Calculated properties

Au3As (space group Pmmn) | r2SCAN meta-GGA | elastic constant (C44): 33.0 GPa | elastic constant (C55): 9.3 GPa | elastic constant (C66): 8.1 GPa